Calculated properties

Compound & Case & Method & Result \\
\hline
intermediate species in the vapor-phase ligand exchange of TiF4 with AlCl3 producing TiClF3 and AlCl2F & total spin 0, having both the existing and the new bonds & ωB97X-D3(BJ) & r(Al–F) for the bond made in the reaction 1.75 Å; Mayer bond order for the aluminum–fluorine bond established in the course of the reaction 0.74 \\
MoH(O)F3···Al(CH3)2F product complex formed by gas-phase ligand exchange between MoOF4 and AlH(CH3)2 & total electron spin 0 & ωB97X-D3(BJ) & r(Al–F) for the bond made in the reaction 1.66 Å; Mayer bond order for the aluminum–fluorine bond established in the course of the reaction 1.09 \\
intermediate species in the vapor-phase ligand exchange of AlF3 with BH3 producing AlHF2 and BH2F & total spin 0, having both the existing and the new bonds & ωB97X-D3(BJ) & Al–F distance (bond broken in the reaction) 1.76 Å; Mayer bond order of the Al–F bond broken in the reaction 0.71; B–H distance (bond broken in the reaction) 1.31 Å; Mayer bond order of the B–H bond broken in the reaction 0.55; r(Al–H) for the bond made in the reaction 1.73 Å; Mayer bond order for the aluminum–hydrogen bond established in the course of the reaction 0.43 \\
PtHF5···Al(CH3)2F product complex formed by gas-phase ligand exchange between PtF6 and AlH(CH3)2 & in the S = 1 spin state & ωB97X-D3(BJ) & r(Al–F) for the bond made in the reaction 1.65 Å; Mayer bond order for the aluminum–fluorine bond established in the course of the reaction 1.12 \\
TS for the homogeneous vapor-phase exchange of ligands that converts IrF6 and Al(C2H5)3 into Ir(C2H5)F5 and Al(C2H5)2F & quartet path, step 1 of 2 & ωB97X-D3(BJ) & r(Al–F) for the bond made in the reaction 1.83 Å; Mayer bond order for the aluminum–fluorine bond established in the course of the reaction 0.59 \\
reactant adduct in the vapor-phase ligand-exchange step PtF6 + Al(CH3)3 → Pt(CH3)F5 + Al(CH3)2F & in the S = 1 spin state & ωB97X-D3(BJ) & r(Al–F) for the bond made in the reaction 1.74 Å; Mayer bond order for the aluminum–fluorine bond established in the course of the reaction 0.82 \\
the reactant complex of the gas-phase ligand exchange WOF4 + Al(CH3)3 → WO(CH3)F3 + Al(CH3)2F & singlet & ωB97X-D3(BJ) & r(Al–F) for the bond made in the reaction 3.72 Å; Mayer bond order for the aluminum–fluorine bond established in the course of the reaction 0.00 \\
an intermediate of the gas-phase ligand exchange MoF5 + Al(CH3)3 → Mo(CH3)F4 + Al(CH3)2F & doublet, with both the old and the new bonds, off the path & ωB97X-D3(BJ) & r(Al–F) for the bond made in the reaction 1.73 Å; Mayer bond order for the aluminum–fluorine bond established in the course of the reaction 0.72 \\
an intermediate of the gas-phase ligand exchange NbF5 + Al(N(CH3)2)3 → Nb(N(CH3)2)F4 + Al(N(CH3)2)2F & singlet, with both the old and the new bonds & ωB97X-D3(BJ) & r(Al–F) for the bond made in the reaction 1.81 Å; Mayer bond order for the aluminum–fluorine bond established in the course of the reaction 0.59 \\
InF2I···AlFI2 product complex formed by gas-phase ligand exchange between InF3 and AlI3 & total electron spin 0 & ωB97X-D3(BJ) & r(Al–F) for the bond made in the reaction 1.65 Å; Mayer bond order for the aluminum–fluorine bond established in the course of the reaction 1.14 \\
intermediate species in the vapor-phase ligand exchange of MoOF4 with AlCl3 producing MoOClF3 and AlCl2F & total spin 0, having both the existing and the new bonds & ωB97X-D3(BJ) & r(Al–F) for the bond made in the reaction 1.74 Å; Mayer bond order for the aluminum–fluorine bond established in the course of the reaction 0.73 \\
intermediate species in the vapor-phase ligand exchange of NbF5 with AlI3 producing NbF4I and AlFI2 & total spin 0, having both the existing and the new bonds & ωB97X-D3(BJ) & r(Al–F) for the bond made in the reaction 1.79 Å; Mayer bond order for the aluminum–fluorine bond established in the course of the reaction 0.63 \\
TS for the homogeneous vapor-phase exchange of ligands that converts AlF3 and Zn(C2H5)2 into Al(C2H5)F2 and Zn(C2H5)F & S = 0 pathway & ωB97X-D3(BJ) & d(Al–F) of the breaking bond 1.73 Å; Mayer bond index of the breaking Al···F bond 0.78; d(Zn–C) of the breaking bond 2.39 Å; Mayer bond index of the breaking Zn···C bond 0.32; r_Al–C (forming bond) 2.01 Å; MBO(Al···C) for the bond being formed 0.77 \\
intermediate species in the vapor-phase ligand exchange of RhF6 with Al(CH3)3 producing Rh(CH3)F5 and Al(CH3)2F & quartet, whose only reacting bonds are the old Rh-F and the new Al-F & ωB97X-D3(BJ) & r(Al–F) for the bond made in the reaction 1.88 Å; Mayer bond order for the aluminum–fluorine bond established in the course of the reaction 0.48 \\
Ga(CH3)F2···Al(CH3)2F product complex formed by gas-phase ligand exchange between GaF3 and Al(CH3)3 & total electron spin 0 & ωB97X-D3(BJ) & r(Al–F) for the bond made in the reaction 1.83 Å; Mayer bond order for the aluminum–fluorine bond established in the course of the reaction 0.58 \\
TS for the homogeneous vapor-phase exchange of ligands that converts MoO2F2 and AlH(CH3)2 into MoH(O)2F and Al(CH3)2F & step 2 of 2 on the singlet surface & ωB97X-D3(BJ) & r(Al–F) for the bond made in the reaction 1.73 Å; Mayer bond order for the aluminum–fluorine bond established in the course of the reaction 0.78 \\
MoOF3I···AlFI2 product complex formed by gas-phase ligand exchange between MoOF4 and AlI3 & total electron spin 0 & ωB97X-V & r(Al–F) for the bond made in the reaction 1.76 Å; Mayer bond order for the aluminum–fluorine bond established in the course of the reaction 0.71 \\
reactant adduct in the vapor-phase ligand-exchange step AlF3 + SiCl4 → AlClF2 + SiCl3F & total electron spin 0 & ωB97X-D3(BJ) & Al–F distance (bond broken in the reaction) 1.65 Å; Mayer bond order of the Al–F bond broken in the reaction 1.06; Si–Cl distance (bond broken in the reaction) 2.09 Å; Mayer bond order of the Si–Cl bond broken in the reaction 1.00; r(Al–Cl) for the bond made in the reaction 2.44 Å; Mayer bond order for the aluminum–chlorine bond established in the course of the reaction 0.41 \\
gas-phase ligand-exchange reaction RhF6 + AlH(CH3)2 → RhHF5 + Al(CH3)2F & - & ωB97X-D3(BJ) & Al–F internuclear separation for the new bond in the second-listed product 1.67 Å; Mayer's bond order for the new aluminum-fluorine bond in the second-listed product 1.06; Hirshfeld charge on Al in the second product 0.65 e \\